Calculated properties

## orthorhombic ordered Zr0.5Ti0.5Si0.5Ge0.5 (space group #25)
DFT-PBE results
remark: doubtful: it includes the strain energy of another functional's geometry
formation energy: -0.50 eV per atom

## LaPd2Si (space group R-3m)
PET-OMat-S (machine-learned potential) results
bulk modulus: 93 GPa

## orthorhombic Mo1 O8 Ta3 (space group #71), P = 20 GPa
DFT-PBEsol results
lattice constant a: 5.557 Å
lattice constant b: 6.820 Å
lattice constant c: 6.837 Å
density: 9.828 g/cm³
mean distance to the nearest neighbour: 1.954 Å

## Ga1 S1, sheet, cell parameters taken from GaSe
HSE06@PBE results
ionization energy: 6.55 eV

## rhombohedral Pb1 Se1 Te1 Zn1 (space group #160)
DFT-r2SCAN results
remark: doubtful: it includes the strain energy of another functional's geometry
formation energy: -0.43 eV per atom

## triclinic Ga1 N4 Sc2 Y1 (space group #1)
DFT-PBEsol results
formation energy: -1.47 eV per atom

## WS2, sheet
DFT-PBE results
electron affinity: 3.73 eV

## Hf1 S1 Se1, sheet, in-plane strain: -1%, biaxial
DFT-r2SCAN results
ionization energy: 6.04 eV

## cubic Ag1 Bi1 Cu1 Ni1 (space group #216)
DFT (LDA) results
calculated band gap: 0.00 eV

## LaTaO4 (space group P-4m2)
PW91 results
hole mass (harmonic mean over directions): 4.689 m_e

## rhombohedral Cl6 Mn1 Sn1 (space group #146), +3% equibiaxial strain in (0001)
DFT-r2SCAN results
largest spin moment on one atom: 4.419 μB

## trigonal S3 Se3 Sn2 Ti1 (space group #156), -2.25% equibiaxial strain in (0001)
PET-OMat-S+D3(BJ) (machine-learned potential) results
energy relative to the unstrained cell: 9.705 meV/atom
mean in-plane stress, positive in tension: -3.184 GPa